Crystal & Space group & Case & Functional & Remark & Result \\
\hline
C₂₀H₈N₂S₄ & P2₁, #4 & P = 1.5 GPa & rev-vdW-DF2 & doubtful & harmonic average of the effective mass of holes over crystal directions 6.847 m0 \\
Pt₅AlGe (platinum aluminum germanide) & P4/mmm, #123 & - & r2SCAN meta-GGA & - & electronic density of states near the Fermi level (within about 0.2 eV) 0.433 states/eV per atom; Hill shear modulus 85.54 GPa; VRH Young's modulus 227.4 GPa; elastic stiffness coefficient c11 309.8 GPa; elastic stiffness coefficient c12 197.4 GPa; elastic stiffness coefficient c13 170.3 GPa \\
TiVCr₂N₄ (titanium vanadium chromium nitride) & Pmm2, #25 & - & PET-OMat-S (machine-learned potential) & - & volume 8.9 A^3/atom \\
Mn₂Pt₅Co intermetallic & P3m1, #156 & biaxially strained by +3% in the (0001) plane & MS0 & - & electronic density of states near the Fermi level (within about 0.2 eV) 0.825 states/eV per atom; spin polarisation in the vicinity of the Fermi level 36.40 %; maximum local spin moment 3.994 μ_B \\
ZrVCu₂Ga₄ intermetallic & P4mm, #99 & - & DFT (PBEsol) & - & compression modulus 124 GPa \\
BaMg₂Cd₃ intermetallic & P4/mmm, #123 & at the lattice parameters of BaMg₂Au₃ & r2SCAN meta-GGA & - & electronic density of states near the Fermi level (within about 0.2 eV) 0.382 states/eV per atom \\
Mg₃HgN₂O & P4/mmm, #123 & - & CHGNet 0.3.0 (machine-learned potential) & - & lowest zone-centre optic mode frequency (negative when imaginary) 89.57 cm^-1 \\
Ga₅H₉ (gallium hydride) & I4mm, #107 & - & HSE06+D3 & - & theoretical direct band gap 3.518 eV; median energy of optical transitions 6.521 eV \\
YWN₃ (yttrium tungsten nitride) & C2/c, #15 & P = 5 GPa & MACE-MPA-0+D3(BJ) (machine-learned potential) & - & volume 13.8 A^3/atom \\
MgGeP2 & I-42d & at 4.5 GPa & HSE06 hybrid DFT & - & volume 20.8 A^3/atom \\
FeRhO₄ (iron rhodium oxide) & I4₁md, #109 & - & HSE06 hybrid DFT & - & ΔE_f -0.95 eV per atom \\
Ba2MnWO6 & I4/mmm & - & DFT (PBEsol) & not the ground state & Debye temperature from elastic constants 366.4 K \\
Ga₄P₃N & Pm-3m, #221 & - & PET-OMat-S (machine-learned potential) & - & ΔE_f 0.21 eV per atom \\
VMo₃SSe₇ & Pm, #6 & - & GFN1-xTB (tight binding) & doubtful: it relaxed to a cell whose proportions differ from the given one's by over 8% & volume 18.7 A^3/atom \\
Li₂SrGeSe₄ & I-42m, #121 & P = 2 GPa & DFT-LDA & - & harmonic average of the effective mass of holes over crystal directions 0.521 m0 \\
PbMg₂S₃ (lead magnesium sulfide) & P3m1, #156 & - & DFT (PBEsol) & - & volume 25.9 A^3/atom \\
Ru₇Pt intermetallic & P-6m2, #187 & - & GFN1-xTB (tight binding) & - & Hill shear modulus 69.89 GPa; VRH Young's modulus 186.2 GPa; elastic stiffness coefficient c11 380.8 GPa; elastic stiffness coefficient c12 124.2 GPa; elastic stiffness coefficient c13 101.2 GPa; elastic stiffness coefficient c33 275.0 GPa \\
GaAlNSb & P3m1, #156 & - & PET-OMAD-S (machine-learned potential) & - & ΔE_f -0.14 eV per atom \\
WMoSSe₂Te & P3m1, #156 & biaxially strained by -2% in the (0001) plane & rev-vdW-DF2 & - & volume 20.3 A^3/atom \\
YFe₂Al₂ intermetallic & I4/mmm, #139 & - & HSE06 hybrid DFT & doubtful: it relaxed to a cell whose proportions differ from the given one's by over 8% & electronic density of states near the Fermi level (within about 0.2 eV) 0.535 states/eV per atom; spin polarisation in the vicinity of the Fermi level -8.10 %; elastic stiffness coefficient c11 109.1 GPa; elastic stiffness coefficient c12 77.47 GPa; elastic stiffness coefficient c13 55.55 GPa; elastic stiffness coefficient c33 111.8 GPa \\
CuAu-ordered CuGaS₂ & - & - & PET-OMat-S (machine-learned potential) & - & lowest zone-centre optic mode frequency (negative when imaginary) 84.43 cm^-1 \\
Ba₂ZrSnO₆ (barium zirconium tin oxide) & P4/mmm, #123 & - & MACE-MPA-0 (machine-learned potential) & - & elastic stiffness coefficient c44 77.30 GPa; VRH Poisson's ratio 0.255; v_L (polycrystal) 6.251 km s⁻¹; polycrystalline transverse sound velocity 3.583 km s⁻¹; Debye temperature from elastic constants 480.0 K \\
SrScAg₂Ga₂ intermetallic & P-3m1, #164 & +2.25% strain along [0001], no Poisson relaxation & HSE06 hybrid DFT & - & theoretical electronic band gap 0.00 eV \\
CoPt2 & I4/mmm & - & MACE-MPA-0 (machine-learned potential) & - & ΔE_f -0.10 eV per atom \\
LaNiO₂ (lanthanum nickel oxide) & R-3m, #166 & - & DFT (PBEsol) & - & total magnetic moment per atom 0.25 Bohr magnetons per atom \\
ordered In₀.₇₅Al₀.₂₅As & Pm, #6 & P1 site ordering, fraction of unlike pairs = 42% & r2SCAN meta-GGA & - & ΔE vs. Cm order -3.221 meV atom⁻¹ \\
Pt₇Pb intermetallic & Fm-3m, #225 & +2% biaxial strain in (110), no Poisson relaxation & GFN1-xTB (tight binding) & - & E(ε) − E(0) 16.49 meV atom⁻¹; average in-plane stress (σ_xx + σ_yy)/2 (tensile > 0) 6.497 GPa \\
CsInVCl₆ (cesium indium vanadium chloride) & P312, #149 & parallel spin configuration & HSE06 hybrid DFT & - & theoretical electronic band gap 2.37 eV \\
AgAuCdO₂ (silver gold cadmium oxide) & C2/c, #15 & - & B1WC & - & theoretical direct band gap 1.034 eV \\
Sn4SiGe3 & R3m & +1.5% uniaxial strain along [0001], other dimensions held & HLE17 & - & theoretical electronic band gap 0.00 eV \\
PbSeS & P4/mbm, #127 & - & mBEEF & - & ΔE_f -0.27 eV per atom \\
TiCo₆Ge₆ (titanium cobalt germanide) & P6/mmm, #191 & - & DFT (PBEsol) & - & electronic density of states near the Fermi level (within about 0.4 eV) 0.790 states/eV per atom \\